Computed values

Br6 Li2 Rb1 Sb1 (R$\bar{3}$) ((0001) biaxial strain, ε = -1.6%) was studied in LDA, where its volume equals 30.7 Å^3/atom.
Within r2SCAN, InHgBi2As2 (Pm) is found to have a volume of 27.5 Å^3/atom.
O8 Sc1 Sr2 Y3 (Pmn2$_{1}$) was studied in HSE06, where its m$_{e}$* equals 0.77 mₑ.
Within PBEsol+DMFT, MoInO4 (I41md) is found to have a maximum dynamically screened moment of a d shell in the paramagnetic state of 0.528 μB, a highest instantaneous on-site magnetic moment of the d electrons of 1.649 μB and an effective mass enhancement of 1.500.
Ga1 Ru1 Sc1 (Imma) was studied in r2SCAN+SOC, where its calculated VBM–CBM gap equals 0.00 eV.
Within PBEsol, In4 Sc3 Ti1 (I4/mmm) is found to have a total magnetic moment per atom of 0.29 μ_B/atom.
BaAlZn2 (Fm-3m) was studied in PBEsol, where its volume equals 22.4 Å^3/atom.
Ag1 Sn2 Te3 (Immm) was studied in rMS-RPBEl, where its near-Fermi-level density of states (DOS, window half-width ≈ 0.2 eV) equals 0.380 states/eV per atom.
CaAlNi4 (F-43m) (on the lattice of CaMgNi4) was studied in OFR2, where its near-Fermi-level density of states (DOS, window half-width ≈ 0.2 eV) equals 0.768 states/eV per atom.
Within SG4, Cu3 Rh1 (Immm) is found to have a volume of 12.0 Å^3/atom.
Within r2SCAN, CoNi4Al5 (P4/mmm) is found to have a volume of 11.6 Å^3/atom.
RuSn (P63/mmc) was studied in optB88-vdW (remark: without LO-TO splitting), where its highest Γ-point phonon frequency equals 189 cm^-1.